TbMg2 Laves phase | r2SCAN meta-GGA | unscreened plasma energy of free electrons 3.19 eV | least unscreened plasma energy over polarisations 3.00 eV | lowest plasmon 11.40 eV | plasmonic quality −ε1/ε2 at 633 nm 0.39 | sunlight absorbed by an opaque piece 35 % | daylight through a 10 nm film 36 %
SrAgGa2Ge (Imm2) | r2SCAN meta-GGA | unscreened plasma energy of free electrons 4.46 eV | least unscreened plasma energy over polarisations 3.52 eV | lowest plasmon 13.18 eV | sunlight absorbed by an opaque piece 44 % | daylight through a 10 nm film 18 % | width of hyperbolic range 0.00 eV